DFT results

At the PBEsol level, Ca4AlCo3O10 in Cm (remark: doubtful) shows a mixing energy relative to Ca2Al2O5 and Ca2Co2O5 in the Ima2 structure of 8.995 meV per atom.